{"formula": "Mn_6 on hydroxylated monoclinic HfO2(-111) (2.3 terminal, 2.3 bridging OH per nm²)", "case": "lowest heaped or upright form", "xc": "r²SCAN+rVV10", "shortest Mn-Mn distance in the cluster [Å]": 2.42, "nearest-neighbour distance to surface O [Å]": 2.01, "overall charge state of the cluster from Bader charge analysis [e]": 0.96, "μ_spin(cluster), Hirshfeld [μ_B]": 0.3, "adhesion energy relative to the free cluster frozen in its supported geometry (positive = bound) [eV]": 5.27}
{"formula": "F-covered amorphous SiO2 (4.1 F atoms/nm²)", "case": "etch step (*O)3SiF + H(g) → (*O)2SiHF + *O• (H• breaking the Si-O back bond, from the Si side), at a site where one Si atom starts bonded to F at 1.56, O at 1.61, O at 1.62, O at 1.63 Å, 1.45 nm² cell", "xc": "rev-vdW-DF2//r²SCAN+rVV10", "remark": "not checked against measurements; one patch of a glass that a learned potential made; one site of one small amorphous model; the surface is metastable, as it has a lower form", "E_ads before reaction (negative = bound) [eV]": -0.09, "E(product) − E(separated reactants) [eV]": 0.81}